Calculated properties

| Formula | Space group | Method | Result |
|---|---|---|---|
| HgGeF5 | P-1 | r2SCAN + spin-orbit coupling | valence-band spin splitting Δ_v 0.00 meV; k-linear spin-splitting coefficient of the valence band 0.00 eV Å; SOC-induced conduction-band spin splitting 0.00 meV; conduction-band spin-splitting coefficient α 0.00 eV Å |
| AgO₃Ta | R3c, no. 161 | r2SCAN + spin-orbit coupling | valence-band spin splitting Δ_v 10 meV; SOC-induced conduction-band spin splitting 0.00 meV; conduction-band spin-splitting coefficient α 0.15 eV Å |
| C₇H₅AlCl₂O₂ | P1̄, no. 2 | r2SCAN + spin-orbit coupling | valence-band spin splitting Δ_v 0.00 meV; k-linear spin-splitting coefficient of the valence band 0.00 eV Å; SOC-induced conduction-band spin splitting 0.00 meV; conduction-band spin-splitting coefficient α 0.00 eV Å |
| C₁₀H₁₀FeN₁₂O₂ | P2₁/c, no. 14 | r2SCAN + spin-orbit coupling | valence-band spin splitting Δ_v 0.00 meV; k-linear spin-splitting coefficient of the valence band 0.00 eV Å; SOC-induced conduction-band spin splitting 0.00 meV; conduction-band spin-splitting coefficient α 0.00 eV Å |
| ordered Na₀.₅Li₀.₅Br₀.₅Cl₀.₅ | P6₃mc, no. 186 | r2SCAN + spin-orbit coupling | valence-band spin splitting Δ_v 0.00 meV; SOC-induced conduction-band spin splitting 0.00 meV |
| Rb₂SnZn | Cmcm, no. 63 | r2SCAN + spin-orbit coupling | valence-band spin splitting Δ_v 0.00 meV; k-linear spin-splitting coefficient of the valence band 0.00 eV Å; SOC-induced conduction-band spin splitting 0.00 meV; conduction-band spin-splitting coefficient α 0.00 eV Å |
| Ag₂HgSSe₃Sn | Cm, no. 8 | r2SCAN + spin-orbit coupling | valence-band spin splitting Δ_v 51 meV; k-linear spin-splitting coefficient of the valence band 1.8 eV Å; SOC-induced conduction-band spin splitting 13 meV; conduction-band spin-splitting coefficient α 1.2 eV Å |
| Br₂ClCs₆H₃ | C2/m, no. 12 | r2SCAN + spin-orbit coupling | valence-band spin splitting Δ_v 0.00 meV; k-linear spin-splitting coefficient of the valence band 0.00 eV Å; SOC-induced conduction-band spin splitting 0.00 meV; conduction-band spin-splitting coefficient α 0.00 eV Å |
| O₁₃Sb₆ | Imm2, no. 44 | r2SCAN + spin-orbit coupling | valence-band spin splitting Δ_v 4 meV; SOC-induced conduction-band spin splitting 0.00 meV |
| BeLiP | P4/nmm, no. 129 | r2SCAN + spin-orbit coupling | valence-band spin splitting Δ_v 0.00 meV; k-linear spin-splitting coefficient of the valence band 0.00 eV Å; SOC-induced conduction-band spin splitting 0.00 meV; conduction-band spin-splitting coefficient α 0.00 eV Å |
| CuKSe | Cmcm, no. 63 | r2SCAN + spin-orbit coupling | valence-band spin splitting Δ_v 0.00 meV; k-linear spin-splitting coefficient of the valence band 0.00 eV Å; SOC-induced conduction-band spin splitting 0.00 meV; conduction-band spin-splitting coefficient α 0.00 eV Å |
| C₈H₁₂BrN₃O₃S | P2₁, no. 4 | r2SCAN + spin-orbit coupling | valence-band spin splitting Δ_v 0.00 meV; SOC-induced conduction-band spin splitting 0.00 meV |
| ordered TlBr₀.₂₅Cl₀.₇₅ | Pmmm, no. 47 | r2SCAN + spin-orbit coupling | valence-band spin splitting Δ_v 0.00 meV; k-linear spin-splitting coefficient of the valence band 0.00 eV Å; SOC-induced conduction-band spin splitting 0.00 meV; conduction-band spin-splitting coefficient α 0.00 eV Å |
| F₇Hg₂KRb₂ | I4/mmm, no. 139 | r2SCAN + spin-orbit coupling | valence-band spin splitting Δ_v 0.00 meV; k-linear spin-splitting coefficient of the valence band 0.00 eV Å; SOC-induced conduction-band spin splitting 0.00 meV; conduction-band spin-splitting coefficient α 0.00 eV Å |
| NbRb₂S₃ | P1̄, no. 2 | r2SCAN + spin-orbit coupling | valence-band spin splitting Δ_v 0.00 meV; k-linear spin-splitting coefficient of the valence band 0.00 eV Å; SOC-induced conduction-band spin splitting 0.00 meV; conduction-band spin-splitting coefficient α 0.00 eV Å |
| Y3AgSnS7 | P63 | r2SCAN + spin-orbit coupling | valence-band spin splitting Δ_v 0.00 meV; SOC-induced conduction-band spin splitting 1 meV |